{"formula": "splitting of adsorbed Al(CH3)2Cl into adsorbed Al(CH3)2 and one chlorine adatom on the Al-terminated (001) face of theta-phase CuAl2 precovered with iodine at an areal density of 6.8 atoms/nm²", "case": "1.46 nm² cell", "xc": "rev-vdW-DF2", "remark": "the saddle has no imaginary mode on a rigid slab; the surface itself rearranges", "transition-state Al–Cl bond length for the bond being broken [Å]": 2.71, "net atomic Bader charges summed over the adsorbate in the transition state [e]": -0.15, "ZPE correction to Ea,fwd [eV]": 0.00}